hybrid DFT (HSE06) predicts that a V_O–2F complex near the interface of SiO2 on the polar Al0.25Ga0.75N faces (interface 1, a-SiO2 on the metal face of Al0.25Ga0.75N(0001), 1.0 Å into the SiO2) (remark: one site in one model; shallow levels aren't counted) has a defect charge q stable over the whole Al0.25Ga0.75N bandgap of 0.00 e.

DFT (r2SCAN) gives a Si DB (3 N back-bonds) with B on the Si site, Si3N4 on polar Al0.25Ga0.75N, near-interface (depth 5.1 Å in a-Si3N4 from interface 2 with the N face (000-1) of Al0.25Ga0.75N) (remark: one site in one model; shallow levels aren't counted) a defect charge q stable over the whole Al0.25Ga0.75N bandgap of 0.00 e.